DFT results

formula; symmetry; system; theory; remark; top optical phonon [cm⁻¹]
Fe2MnSi; #225; -; MACE-MPA-0 (machine-learned potential); without LO-TO splitting; 300
Bi2O2Se; I4/mmm; +3% uniaxial strain along [001]; MACE-MPA-0+D3(BJ) (machine-learned potential); without LO-TO splitting; 436
NbHfSr2O6; #87; -; SevenNet-0 (machine-learned potential); without LO-TO splitting; 700
Nb2CPb; #194; -; DFT-PBEsol; without LO-TO splitting; 645
GaIn2As2Sb; #44; -; DFT-r2SCAN; without LO-TO splitting; 248
ordered W0.5Mo0.5O3; #123; -; PET-MAD-S 1.6 (machine-learned potential); without LO-TO splitting; 890
Al3ScLa2O9; #164; -; MACE-MPA-0 (machine-learned potential); without LO-TO splitting; 791
Ru2SiO; #187; -; MACE-MPA-0 (machine-learned potential); without LO-TO splitting; 428